Computed values

Al4 As2 N1 P1 (space group I4̄)
functional: DFT-PBEsol
lowest optical phonon at the zone centre (negative if imaginary): 115.8 cm⁻¹

Ga2 Hf1 Mg1 O6 (space group R3)
functional: EV93
mean electron mass: 0.40 m_e